DFT results

[MACE-MPA-0 (machine-learned potential)] Zr4PtCu [I422]: formation enthalpy = -0.4 eV/atom
[HSE06] monoclinic SnMoO₂ [C2/m] (remark: doubtful: it includes the strain energy of another functional's geometry): formation enthalpy = -1.2 eV/atom
[LDA] hexagonal CdMg₅O₆ [P-6m2]: formation enthalpy = -2.8 eV/atom
[LDA] Rb2TlI3 [Immm]: formation enthalpy = -1.4 eV/atom
[PBEsol] rhombohedral TiLa₂BaO₆ [R3]: formation enthalpy = -3.2 eV/atom
[r2SCAN] AuInSTe [Cc]: formation enthalpy = -0.4 eV/atom
[r2SCAN+D3(BJ)] Hg3Ga3TeSe2I3 [P31m]: formation enthalpy = -0.5 eV/atom
[r2SCAN] trigonal GaInTe [P3m1]: formation enthalpy = -0.2 eV/atom
[HSE06] CuAuZnGeTe4 [I-4]: formation enthalpy = -0.3 eV/atom
[MS2] tetragonal HfCo₂Si₂ [I4/mmm] (remark: doubtful: it includes the strain energy of another functional's geometry): formation enthalpy = -0.7 eV/atom
[HSE06] tetragonal Ga₂Rh₃Nb [P4/mmm]: formation enthalpy = -0.9 eV/atom
[MS-B86bl] hexagonal InV₄MgN₂ [P-6m2]: formation enthalpy = -0.5 eV/atom
[LDA] PbGe3 [R3m]: formation enthalpy = 0.2 eV/atom
[HSE06] monoclinic Sc₂Cu₂STe₃ [C2]: formation enthalpy = -1.0 eV/atom
[BLYP] tetragonal In₃AgSb₂Te₂ [P-4m2]: formation enthalpy = -0.3 eV/atom
[PBEsol] Mg6La4AgAu [Fmm2]: formation enthalpy = -0.2 eV/atom
[PET-OMat-S (machine-learned potential)] hexagonal Sc₄ZnC₂S [P-6m2]: formation enthalpy = -0.9 eV/atom
[r2SCAN] BaCoSO [P21/m]: formation enthalpy = -1.8 eV/atom
[PET-OMAD-S (machine-learned potential)] tetragonal Ag₃PdHf₂ [P4mm]: formation enthalpy = -0.3 eV/atom
[MACE-MPA-0 (machine-learned potential)] cubic Ni₄HfMg [F-43m]: formation enthalpy = -0.4 eV/atom
[PBEsol] tetragonal AlInNi₂Pt₂Ti₂ [P-4m2]: formation enthalpy = -0.7 eV/atom
[PBEsol] tetragonal IrRuLaP₂ [I-4m2]: formation enthalpy = -1.1 eV/atom
[PBEsol] orthorhombic HgZnLaMg₂ [Cmcm]: formation enthalpy = -0.3 eV/atom
[LDA] orthorhombic Sn₂AlGaNi₄ [Pmmm] (remark: doubtful: it includes the strain energy of another functional's geometry): formation enthalpy = -0.2 eV/atom
[HSE06] Cd4STe3 [R3m]: formation enthalpy = -0.6 eV/atom
[PBEsol] Zr3N4 [R-3m]: formation enthalpy = -1.7 eV/atom
[r2SCAN] orthorhombic Be₃CdTe₄ [Pmm2]: formation enthalpy = -0.4 eV/atom
[rMS-RPBEl] orthorhombic Cu₂SiSe₃ [Cmc2₁]: formation enthalpy = -0.2 eV/atom
[GAM] cubic RuCrTa₂ [Fm-3m]: formation enthalpy = -0.2 eV/atom
[LDA] orthorhombic BiLi₃Se₄ [Cmmm]: formation enthalpy = -0.7 eV/atom
[SCAN+rVV10] tetragonal SrSe₂ [I4/mmm]: formation enthalpy = -1.5 eV/atom
[PET-OMat-S (machine-learned potential)] tetragonal PtTaZr [P4/nmm]: formation enthalpy = -0.5 eV/atom